DFT results

1. Co at the (11-22)[1-100] symmetric tilt grain boundary in hcp Ru, 1.06 solute atoms per nm²: RPBE (remark: the same calculation in r2SCAN missed its lab check) segregation energy from its most stable site in bulk Ru (negative if bound) (most stable site) -0.10 eV